Calculated properties

| formula | space group | case | theory | remark | surface energy σ [J/m²] | measured |
|---|---|---|---|---|---|---|
| In2VO5 | Pnma | (203) surface | r2SCAN | - | 0.94 | - |
| LiSbO3 (11-26) surface | R3c | - | r2SCAN | may be polar | 1.72 | - |
| alpha-Si3N4 (10-10) surface | - | - | r2SCAN | - | 3.01 | Si3N4 (phase not stated): mean surface energy = 1.8 J/m² (powder, clean, not oxidised) |
| KGaSb4 (102) surface | Pnma | - | r2SCAN | perhaps lowered by a distortion | 0.46 | - |
| Mn3Co4Ge (100) surface | I4/mmm | - | r2SCAN | - | 2.20 | - |
| Ba2H2O (110) surface | Ibam | - | r2SCAN | - | 0.30 | - |
| hcp Gd (10-12) surface | P63/mmc | - | r2SCAN | - | 1.05 | - |
| Hf5Al3N (10-11) surface | P63/mcm | - | r2SCAN | - | 2.08 | - |
| AgZn2AlSe4 | I-42m | (110) surface | r²SCAN+rVV10 | - | 0.55 | - |
| Ti7Ni6 (10-17) surface | R-3m | - | r2SCAN | - | 2.29 | - |
| Ag3Se4Cl (110) surface | C2 | - | r2SCAN | - | 0.22 | - |
| ordered Rb1.5Na0.5Te (001) surface | Pmn21 | - | r2SCAN | - | 0.22 | - |